DFT results

Q: What does r2SCAN give for neutral V_Sn (10-fold site) in Ni3Sn4 (R-3m, rhombohedral) (28-atom supercell, Sn-rich conditions)?
A: The E_form is 1.40 eV.

Q: What does PET-OMat-S (machine-learned potential) give for neutral V_N (next to 3 Sc and 3 Y) in YScN2 (P-3m1, trigonal) (48-atom supercell, elemental reference states)?
A: The E_form is 3.22 eV.

Q: What does PET-OMat-S (machine-learned potential) give for neutral V_Yb (site 3 of 3) in Yb7Au3 (P63mc, hexagonal) (40-atom supercell, Au-rich conditions)?
A: The E_form is 0.74 eV.

Q: What does SevenNet-l3i5+D3(BJ) (machine-learned potential) give for neutral V_O (next to 2 Ge and 1 Mg) in ordered Mg2Sn1.5Ge1.5O8 (P3m1, trigonal) (26-atom supercell, elemental reference states)?
A: The E_form is 4.16 eV.

Task: estimate the HSE06 result for neutral V_Si in Zr4GaSi (I422, tetragonal) (24-atom supercell, elemental reference states) (remark: doubtful: it includes the strain energy of another functional's geometry).
Answer: E_form 3.65 eV

Q: What does rVV10 give for a neutral Si vacancy in Ge3SiC4 (P-6m2) (32-atom cell, from the pure elements)?
A: The E_form is 7.26 eV.

Q: What does r2SCAN give for neutral Sc_Al in ordered Sc0.4Ga0.2Al0.4N (R-3m, rhombohedral) (40-atom supercell, elemental reference states)?
A: The E_form is -1.29 eV.

Q: What does LAK give for neutral O_i in TaPd6Al (P4/mmm, tetragonal) (32-atom supercell, elemental reference states) (remark: doubtful: it includes the strain energy of another functional's geometry)?
A: The E_form is -0.07 eV.

Q: What does HSE06 give for neutral V_N (next to 3 Ga and 1 In) in ordered In0.125Ga0.75Al0.125N (F-43m, cubic) (32-atom supercell, elemental reference states) (remark: doubtful: it includes the strain energy of another functional's geometry)?
A: The E_form is 2.86 eV.

Task: estimate the optPBE-vdW result for neutral V_Fe (14-fold site) in Fe4CoAl (P4/mmm, tetragonal) (24-atom supercell, elemental reference states) (remark: doubtful: it includes the strain energy of another functional's geometry).
Answer: E_form 0.98 eV

Q: What does optPBE-vdW give for neutral Li_i in CsYCdBr6 (P312, trigonal) (27-atom supercell, elemental reference states) (remark: doubtful: it includes the strain energy of another functional's geometry)?
A: The E_form is -0.53 eV.

Q: What does r²SCAN+SOC give for neutral Zr_Hf in HfZr2TaN4 (P-6m2, hexagonal) (32-atom supercell, elemental reference states) (remark: doubtful: it includes the strain energy of another functional's geometry)?
A: The E_form is -0.03 eV.

Task: estimate the HSE06 result for neutral V_Rh (4-fold site) in AgRh5Se8 (I-4m2, tetragonal) (28-atom supercell, elemental reference states) (remark: doubtful: it includes the strain energy of another functional's geometry).
Answer: E_form 0.76 eV

Task: estimate the LDA result for neutral V_Ga (site 1 of 4) in ordered In0.5Ga0.5S0.125Se0.875 (P1, triclinic) (32-atom supercell, elemental reference states) (remark: doubtful: it includes the strain energy of another functional's geometry).
Answer: E_form 2.36 eV

Q: What does PBEsol give for a neutral Pd vacancy (4-fold site) in PdAgO2 (P2/m) (24-atom cell, from the pure elements)?
A: The E_form is 2.23 eV.

Task: estimate the r²SCAN+D3(BJ) result for neutral V_Sn (site 2 of 2) in ZrSn4Se10 (P-3m1, trigonal) (45-atom supercell, elemental reference states) (remark: doubtful: the cell's symmetry or starting geometry may have kept it from a lower structure).
Answer: E_form 5.33 eV